gaseous Nb(vinyl)F4, name: tetrafluoro(vinyl)niobium by binary-encounter-Bethe (BEB) theory on G0W0 levels//ωB97X-D3(BJ) (remark: not checked against measurements) => electron-impact ionization rate coefficient (Maxwellian electrons, kT = 2 eV) 1.2e-16 m³/s, electron-impact ionization rate coefficient (Maxwellian electrons, kT = 3 eV) 1.3e-15 m³/s, electron-impact ionization rate coefficient (Maxwellian electrons, kT = 5 eV) 1.1e-14 m³/s, electron-impact ionization rate coefficient (Maxwellian electrons, kT = 10 eV) 7e-14 m³/s
gaseous CuO2, name: copper dioxide by binary-encounter-Bethe (BEB) theory on Hartree-Fock orbitals with an ωB97M-V threshold (remark: not checked against measurements; its ionization threshold is unsure; a ground state's spin is unsure) => electron-impact ionization rate coefficient (Maxwellian electrons, kT = 2 eV) 4.6e-17 m³/s, electron-impact ionization rate coefficient (Maxwellian electrons, kT = 3 eV) 4.9e-16 m³/s, electron-impact ionization rate coefficient (Maxwellian electrons, kT = 5 eV) 4.1e-15 m³/s